DFT results

| formula | system | functional | remark | ⁸⁷Sr A-tensor principal component with the smallest absolute value [MHz] | ⁸⁷Sr hyperfine principal value A_2 (ordered by magnitude) [MHz] | ⁸⁷Sr principal hyperfine coupling constant of largest magnitude [MHz] |
|---|---|---|---|---|---|---|
| tetragonal SrTiO3 | Ag dopant on a Ti site (Ag_Ti), charge 0, spin 1/2, about C1 symmetry, nucleus: Sr with 12 O at 2.57 to 2.95 Å, 3.39 Å from the atom with the most spin, mean of 2 alike | HSE06 | this charge is never the stable one; some of the distortion may be the host's own; the isotropic part lacks core polarization | 0.76 | 0.80 | 0.82 |